Calculated properties

## orthorhombic NiBaGe₂ (Cmcm)
SevenNet-l3i5 (machine-learned potential) results
shear modulus (Hill average): 19.14 GPa
Young's modulus (Hill average): 51.66 GPa
Poisson's ratio (Hill average): 0.350
longitudinal speed of sound in a polycrystal: 3.597 km/s
transverse speed of sound in a polycrystal: 1.730 km/s
elastic Debye temperature: 206.2 K